GGA-PBE run on ZnCdTe2 (space group P-4m2), neutral vacancy on the cadmium sublattice (V_Cd), 32-atom cell (remark: doubtful: the moment doesn't fit the electron count, so bands are partly filled on this k-mesh) finished: M_tot per cell = 0.722 μ_B, maximum local spin moment = 0.096 μ_B
GGA-PBEsol run on GaIn2P2As (space group P3m1), substitutional lead on the indium site (Pb_In) (site 4 of 4), 1 in 12 (remark: doubtful) finished: M_tot per cell = 0.375 μ_B, maximum local spin moment = 0.044 μ_B
GGA-PBEsol run on La5YO9 (space group R3), neutral La vacancy (site 3 of 3), 30-atom cell finished: M_tot per cell = 2.998 μ_B, maximum local spin moment = 0.266 μ_B
LAK run on cadmium chromium sulfide thiospinel, substitutional cobalt on the chromium site (Co_Cr), 25% Co finished: M_tot per cell = 9 μ_B, maximum local spin moment = 3.003 μ_B
GGA-PBE run on In4As3P (space group P-43m), substitutional germanium on the phosphorus site (Ge_P), 1 in 4 (remark: doubtful) finished: M_tot per cell = 0.449 μ_B, maximum local spin moment = 0.042 μ_B
GGA-PBE run on Ga3InN4 (space group Amm2), neutral vacancy on the nitrogen sublattice (V_N) (next to 3 Ga and 1 In), under -0.5% of biaxial strain in the (010) plane ({110} on the underlying cubic axes), 32-atom cell (remark: doubtful) finished: M_tot per cell = 0.336 μ_B, maximum local spin moment = 0.037 μ_B
PBE+D3 run on GaAl3N2P2 (space group Pm), neutral P vacancy (next to 4 Al), 32-atom cell (remark: doubtful) finished: M_tot per cell = 0.334 μ_B, maximum local spin moment = 0.076 μ_B
HSEsol run on TiZrS4 (space group Pmmn), substitutional vanadium on the titanium site, 1 in 4 finished: M_tot per cell = 1 μ_B, maximum local spin moment = 1.007 μ_B
GGA-PBE run on SnSi5C6 (space group P3m1), neutral lithium interstitial defect (Li_i), 48-atom cell (remark: doubtful) finished: M_tot per cell = 0.091 μ_B, maximum local spin moment = 0.002 μ_B
PBE+D3(BJ) run on MoWSe3Te (space group P3m1), neutral vacancy on the molybdenum sublattice (V_Mo) (next to 6 Se), 36-atom cell (remark: doubtful) finished: M_tot per cell = 0.335 μ_B, maximum local spin moment = 0.055 μ_B
GGA-PBE run on CuPt-ordered Ga2PAs (space group R3m), neutral arsenic interstitial (As_i), 28-atom cell finished: M_tot per cell = 1 μ_B, maximum local spin moment = 0.204 μ_B
GGA-PBE run on GeCrTe3, substitutional scandium on the chromium site (Sc_Cr) in a sheet, 1 in 6 finished: M_tot per cell = 15 μ_B, maximum local spin moment = 2.860 μ_B